Calculated properties

Ca2Sb2S5 [P21/c], Te on Sb's site, site 4e at 0.38 0.66 0.95 | r²SCAN+rVV10 with HSE06 band edges (remark: further charges may be stable) | emission width at 300 K (hole capture at charge -1): 0.43 eV